Computed values

* Si(100)-(2×1) with two H atoms per dimer, one at each end, F atom (in F2S; bonded to S; one of 2 alike) of reacted SF4 (split into F2S (on Si) and 2 × F (on Si)), coverage 0.85 per nm²: r2SCAN+rVV10 (remark: other products may be lower) length of the F–S bond 1.76 Å, vertical position with respect to the top non-H surface atom prior to adsorption -2.0 Å